Simulation summary

Task: estimate the LAK on r²SCAN geometries result for an O atom (bonded to 1 In and 2 Ga; 2.51 Å from the defect) at an O vacancy (charge 0; the missing O was bonded to 1 Ga and 2 Zn; nearest metals Ga at 1.5 Å, Zn at 1.6 Å, Zn at 1.7 Å, Zn at 3.2 Å and Ga at 3.3 Å) in non-crystalline In–Ga–Zn oxide with [In]:[Ga]:[Zn] = 1:1:2 (remark: such values missed their lab check; a learned potential made the glass).
Answer: ¹⁷O C_Q 4.48 MHz

Q: What does r²SCAN give for an O atom (bonded to 2 In and 1 Ga; 3.41 Å from the defect) at an O vacancy (charge +2; the missing O was bonded to 2 In, 1 Ga and 1 Zn; nearest metals In at 2.1 Å, Zn at 2.4 Å, Ga at 2.4 Å, In at 2.7 Å and In at 3.5 Å) in amorphous In-Ga-Zn oxide (In:Ga:Zn = 2:1:1) (remark: not checked against measurements; a learned potential made the glass; the structure isn't a minimum in HSE06; without the cell's charged background, about 0.2 eV higher per unit of positive charge; with the core hole its sign may differ)?
A: The O 1s binding energy shift in the initial-state approximation, relative to the O mean in the pristine film is 0.26 eV and the initial-state oxygen 1s core-electron binding energy minus that of the same atom without the defect is 0.52 eV.

Task: estimate the harmonic transition-state theory on optB88-vdW//rev-vdW-DF2 result for the loss of one Cl atom from adsorbed RhCl(CO)$_2$ to the Rh(111) surface, leaving Rh(CO)$_2$* and Cl*, at a NH precoverage of 6.0 per nm² (surface cell area 1.01 nm²) (remark: the same calculation in rev-vdW-DF2 missed its lab check on clean surfaces' barriers; the layer rearranges into a higher form than its reference, and a lower one may exist; the barrier may be too high, as the path starts above the reactants' lowest state; the saddle has no imaginary mode on a rigid slab; may be too fast, as any rise to the separated fragments isn't counted).
Answer: log10(k$_1$/s⁻¹), forward step, T = 200 °C 6.7, log10(k$_1$/s⁻¹), forward step, T = 300 °C 7.9 and log10(k$_1$/s⁻¹), forward step, T = 400 °C 8.8

Q: What does PBE0-D3(BJ)//ωB97X-D3(BJ) give for the dissociative (e,2e) reaction of gas-phase Ta(O)H$_2$ leading to neutral TaH$_2$ and the O⁺ ion (remark: not checked against measurements; a ground state's spin is unsure)?
A: The E$_{th}$ (thermochemical, 0 K) is 22.12 eV.

Q: What does PBEsol ΔSCF on r²SCAN+rVV10 geometries give for a surface Si atom (bonded to 3 N; 0.5 Å below the surface's top heavy atom; one of 9 alike) of pristine (0001) facet of β-phase Si$_3$N$_4$ (remark: its lab check passed, but had no case like this; the surface is metastable, as it has a lower form; less sure, as electrons probably drifted into a level that the hole pulls down)?
A: The vacuum-referenced Si 2p3/2 core-level binding energy calibrated against one experimental peak is 107.14 eV and the Si 2p3/2 binding energy shift relative to the substrate peak is 0.41 eV.

Task: estimate the r²SCAN-D4//ωB97X-D3(BJ) result for the polar dissociation of an isolated MnOBr molecule to MnO⁺ and Br⁻ by electron impact (remark: not checked against measurements).
Answer: E$_{th}$ (thermochemical, 0 K) 8.58 eV

Q: What does HSE give for substitutional Zr on the W site next to S vacancy in freestanding 2H-WS$_2$ monolayer (remark: a lower bound, as the guest's own compounds aren't counted; not checked against measurements)?
A: The formation energy E$_f$ of the neutral defect in the W-rich limit, relative to hcp Zr is 1.02 eV and the formation energy E$_f$ of the neutral defect in the S-rich limit, relative to hcp Zr is -0.35 eV.

Task: estimate the r²SCAN molecular dynamics result for the recoil ejection of CuF from the surface of initially clean Cu(111) with 1.5 F atoms added per nm² (kick along the outward normal to the group CuF as a whole with ligands that it shared with its neighbours, which has 9 Cu-Cu and 2 F-Cu bonds to the surface and whose Cu lies 1.40 Å below the highest atom, 0.66 nm² cell at 0 K) (remark: not checked against measurements; may be off, as the trajectory didn't conserve energy well).
Answer: estimated residual outward kinetic energy of CuF after escape, for a recoil energy of 5.423 eV 0.29 eV

Task: estimate the r²SCAN+rVV10 result for 2,2,6,6-tetramethyl-3,5-heptanedione (enol) adsorbed on amorphous SiO2 with 4.1 OH per nm² (molecularly adsorbed at 0.34 per nm²) (remark: this method missed its lab check; one small patch, and a learned potential made the glass; the surface is metastable, as it has a lower form).
Answer: adsorption energy, negative when adsorption is favourable -1.27 eV

Task: estimate the RPBE//rev-vdW-DF2 result for fluorite-type CoSi2 [Fm-3m] (remark: not checked against measurements).
Answer: Gibbs formation energy at 200 °C, harmonic phonons -0.414 eV per atom, Gibbs formation energy at 300 °C, harmonic phonons -0.413 eV per atom and Gibbs formation energy at 400 °C, harmonic phonons -0.413 eV per atom

Q: What does harmonic transition-state theory on optB88-vdW//rev-vdW-DF2 give for the reaction MoF3* → MoF2* + F* on Mo/N-terminated β-Mo2N(001) (remark: the same calculation in rev-vdW-DF2 missed its lab check on barriers)?
A: The log10(k$_1$/s⁻¹), forward step, T = 200 °C is 8.6, the log10(k$_1$/s⁻¹), forward step, T = 300 °C is 9.3, the log10(k$_1$/s⁻¹), forward step, T = 400 °C is 9.8 and the lg(k$_{rev}$/s⁻¹) at 300 °C, site-normalised, unit coverages is 8.3.

Task: estimate the PBE0-D3(BJ)//ωB97X-D3(BJ) result for an intermediate of the gas-phase ligand exchange Ru(MeCp)2 + AlH3 → RuH(MeCp) + AlH2(MeCp) (singlet spin state, old bonds retained alongside the new) (remark: not checked against measurements).
Answer: ΔH_298 with respect to the isolated reactants -32.2 kJ/mol

Task: estimate the PBEsol on r²SCAN+rVV10 geometries result for a substrate-free HfO$_2$ film 6 cation layers thick, cut parallel to the (100) plane of the monoclinic P21/c crystal (adsorbate density 2 HF/27 Å² on each face) (remark: not checked against measurements; sensitive to the arrangement of H).
Answer: magnitude of the vacuum potential step across the slab 0.00 eV

Q: What does DD-r²SCAN give for the Ga vacancy in CuAu-I ordered GaInAs$_2$ (net magnetization 0 μB (q = -1), 1 μB (q = -2)) (remark: the spin is unsure; may be a broken-symmetry spin state)?
A: The ΔQ in the one-dimensional configuration coordinate diagram (-1/-2) is 6.59 amu^½ Å and the largest shift in atomic position between the relaxed -1 and -2 charge states is 0.32 Å.

Q: What does HSE give for a Sb substitutional on N in gallium nitride (charge +1, spin 1/2, about C1 symmetry, nucleus: Ga with 3 N at 1.91 to 1.94 Å and 1 Sb at 2.42 Å, 2.42 Å from the atom with the most spin) (remark: the isotropic part lacks core polarization)?
A: The Fermi contact term for ⁶⁹Ga is -34.7 MHz and the axial hyperfine coupling constant b of ⁶⁹Ga (with A∥ = a + 2b) is 11.7 MHz.

Q: What does GGA-PBEsol give for the tetragonal (P42/nmc) phase of Hf$_{0.5}$Zr$_{0.5}$O$_2$ doped with Gd on 6.25% of cation sites, with 1.56% of the O sites vacant for charge compensation (on a (111) polar-phase template at -1% epitaxial strain, in its own energetically favored orientation, one Hf$_{15}$Zr$_{15}$Gd$_2$O$_{63}$ quasirandom configuration) (remark: the same calculation in r2SCAN+rVV10 missed its lab check)?
A: The energy relative to the polar o-phase (Pca2_1) film is 9.7 meV per formula unit.

Q: What does HSE06//r²SCAN+rVV10 give for hydroxylated wurtzite-structure ZnO(0001) with 5.6 bridging OH per nm², following replacement of 0.9 OH per nm² with Br (1.08 nm² surface cell) (remark: a rebuilt layer, which a real surface needn't reach; the polar slab has an unscreened field)?
A: The valence band maximum of the slab's upper half relative to vacuum is -5.85 eV and the E$_{CBM}$ − E$_{vac}$ for the slab's top half is -2.95 eV.

Task: estimate the r²SCAN+rVV10 on rescaled r²SCAN geometries result for the bound Br–vacancy pair, with the vacancy on the Si site, in orthorhombic titanium disilicide [No. 70] (remark: not checked against measurements).
Answer: common logarithm of the vacancy content per matrix atom that puts half of the Br in Br–vacancy complexes at 100 °C -66.4, common logarithm of the vacancy content per matrix atom that puts half of the Br in Br–vacancy complexes at 400 °C -36.9 and common logarithm of the vacancy content per matrix atom that puts half of the Br in Br–vacancy complexes at 800 °C -23.2

Task: estimate the r²SCAN with half a core hole result for an O atom (neighbours Ga at 1.82 Å (which has 4 O), Zn at 1.99 Å (5 O), In at 2.08 Å (6 O); 3.38 Å from the defect) at an O vacancy (charge 0; the missing O was bonded to 1 In and 2 Ga; nearest metals Ga at 1.5 Å, In at 1.7 Å, Ga at 2.9 Å, In at 3.0 Å and Zn at 3.2 Å) in non-crystalline In–Ga–Zn oxide with [In]:[Ga]:[Zn] = 4:2:3 (remark: such values missed their lab check; a learned potential made the glass).
Answer: chemical shift of the O K absorption edge onset vs. the same atom with the defect absent -0.25 eV and O K-edge XAS centroid shift vs. the same atom in the defect-free structure 0.17 eV

Q: What does r²SCAN give for a Zn atom (bonded to 4 O; 3.76 Å from the defect) at interstitial H (charge -1; as H on metal; nearest metals Zn at 1.6 Å, Ga at 2.4 Å, Ga at 2.6 Å, Zn at 3.3 Å and Zn at 3.4 Å) in a-InGaZnO$_4$ cooled at a rate of 270 × 10¹² K/s (remark: not checked against measurements; a learned potential made the glass; usually not the lowest form at this charge; includes a lasting rearrangement of the glass; without the cell's charged background, about 0.2 eV higher per unit of positive charge; with the core hole its sign may differ)?
A: The Zn 1s binding energy shift in the initial-state approximation, relative to the Zn mean in the pristine film is -0.22 eV and the initial-state zinc 1s core-electron binding energy minus that of the same atom without the defect is -0.51 eV.

Q: What does one-shot HSE06 on r²SCAN+rVV10 orbitals and geometries give for a substrate-free ZrO$_2$ film 6 cation layers thick, cut parallel to the (100) plane of the monoclinic P21/c crystal (ε$_∥$ = +1.5% (biaxial), no surface passivation) (remark: not checked against measurements; the k-mesh can miss a band edge)?
A: The electron affinity E$_{vac}$ − E$_C$ (bulk E$_C$, avg. of both faces) is 3.30 eV.

Task: estimate the r²SCAN result for near-interface oxygen vacancy in a-Al$_2$O$_3$/a-InGaZnO$_4$ (within non-crystalline InGaZnO$_4$, 0.2 Å from interface no. 1) (remark: one site in one model; shallow levels aren't counted; a lower structure may be missing).
Answer: charge state stable throughout the band gap of amorphous InGaZnO$_4$ 2 e

Q: What does HSE06 on r²SCAN geometries give for an In atom (neighbours O at 2.09, 2.14, 2.17, 2.18, 2.20 and 2.27 Å; nearest metal Zn at 3.03 Å; 4.89 Å from the defect) at an O vacancy (charge +1; the missing O was bonded to 1 In, 1 Ga and 1 Zn; nearest metals In at 1.9 Å, Zn at 2.0 Å, Ga at 2.7 Å, Zn at 3.4 Å and Ga at 3.5 Å) in amorphous In-Ga-Zn oxide (In:Ga:Zn = 1:2:1) (remark: a learned potential made the glass; it may ionize in a larger cell; this form is never the stable one in HSE06)?
A: The s-orbital spin population in the atom's PAW sphere is 0.003 electrons, the atomic p spin population (PAW sphere) is 0.001 electrons and the d-orbital spin population in the atom's PAW sphere is 0.001 electrons.

Q: What does optB88-vdW//rev-vdW-DF2 give for scission of surface-bound CCCHCHC(C)CC into surface-bound CHCHCC and CCCC on Ru(10$\bar{1}$5) (remark: the same calculation in rev-vdW-DF2 missed its lab check)?
A: The forward activation barrier from the adsorbed reactant is 1.45 eV.

Task: estimate the r²SCAN+rVV10 result for few-layer WSe$_2$ (5 layers, AbA BcB AbA CaC AbA stacking order) (stacking notation starts at the bottom, capitals mark anions) (remark: not checked against measurements).
Answer: absolute Γ-point VBM position (referenced to the vacuum above) -5.055 eV, fraction of the VBM state localized on layer 1 from the bottom 10 %, fraction of the VBM state localized on layer 2 from the bottom 40 %, fraction of the VBM state localized on layer 3 from the bottom 35 %, fraction of the VBM state localized on layer 4 from the bottom 13 % and fraction of the VBM state localized on layer 5 from the bottom 2 %

Q: What does PBEsol on HSE06 geometries give for interstitial H (charge -1; 0.9 Å into the amorphous Si3N4 from the interface at the metal face (0001) of Al0.25Ga0.75N; nearest its centre are H at 0.0 Å, Si at 1.5 Å and H at 2.1 Å) in a stack of Si$_3$N$_4$ on the polar planes of Al$_{0.25}$Ga$_{0.75}$N (remark: atoms' shifts narrowly missed their lab check; one small model of the interface; a bond of the stack has broken)?
A: The initial-state Si 2p binding energy shift due to the defect, for a single atom 1.5 Å from the defect centre is -0.35 eV, the initial-state Ga 2p binding energy shift due to the defect, for a single atom 2.3 Å from the defect centre is -0.41 eV, the initial-state Ga 2p binding energy shift due to the defect, for a single atom 2.5 Å from the defect centre is -0.59 eV, the defect-induced N 1s core-level binding energy shift (initial-state approximation, single atom at 2.5 Å from the defect centre, lower-valued of 2 groups there) is -0.49 eV, the defect-induced N 1s BE shift without final-state effects (one atom 2.5 Å from the defect center, higher signed value of the 2 site types there) is 1.14 eV and the initial-state Al 2p binding energy shift due to the defect, for a single atom 2.5 Å from the defect centre is -0.41 eV.

Task: estimate the r²SCAN+rVV10//rev-vdW-DF2 result for the reaction AlH2(acac)* → AlH(acac)* + H* on Al/Sc-terminated Al3Sc(111) (acac: acetylacetonate) (remark: the same calculation in rev-vdW-DF2 missed its lab check).
Answer: forward activation barrier from the adsorbed reactant 0.21 eV and transition-state energy relative to the gas-phase reactant -1.67 eV

Task: estimate the LAK on r²SCAN geometries result for an O atom (neighbours Ga at 1.86 Å (which has 4 O), Ga at 1.88 Å (4 O), Ga at 1.89 Å (3 O); 3.09 Å from the defect) at an O vacancy holding one H (charge 0; as H on metal; the missing O was bonded to 3 In and 1 Ga; nearest metals Zn at 1.7 Å, Ga at 1.8 Å, In at 2.5 Å, Zn at 2.9 Å and Zn at 3.5 Å) in non-crystalline In–Ga–Zn oxide with [In]:[Ga]:[Zn] = 3:1:2 (remark: a learned potential made the glass; this form is never the stable one in HSE06).
Answer: s-orbital spin population in the atom's PAW sphere 0.007 electrons and atomic p spin population (PAW sphere) 0.047 electrons

Task: estimate the ωB97X-D3(BJ) result for gaseous Al2Me6⁻ (doublet, rearranged, anion of: trimethylaluminium dimer).
Answer: zero-point vibrational energy (ZPVE) 5.772 eV

Q: What does HSE give for the Al vacancy in theta-aluminum oxide (charge +1, spin 1, on the Al site with 4 O at a mean 1.77 Å, about C1 symmetry, nucleus: O with 1 O at 1.32 Å and 1 Al at 2.07 Å, 6.5 Å from the atom with the most spin) (remark: the state is in doubt)?
A: The smallest-magnitude principal value of the ¹⁷O hyperfine tensor is 23.1 MHz, the oxygen-17 hyperfine interaction tensor eigenvalue with the middle absolute value is 24.5 MHz, the largest-magnitude principal value of the ¹⁷O hyperfine tensor is -130 MHz and the A$_{iso}$^core(¹⁷O) is 42.4 MHz.

Task: estimate the ωB97M-V//ωB97X-D3(BJ) result for gaseous La(iPrCp)2⁻ (singlet, anion of: bis(isopropylcyclopentadienyl)lanthanum) (remark: a ground state's spin is unsure; spin-contaminated).
Answer: ΔE(singlet → triplet) excluding zero-point energy 0.11 eV

Q: What does ωB97M-V//ωB97X-D3(BJ) give for the gas-phase reaction In(PH$_3$)⁻ → In⁻ + PH$_3$ (remark: not checked against measurements; an atom's spin-orbit lowering may be too small)?
A: The ΔE of dissociation at 0 K is 0.06 eV.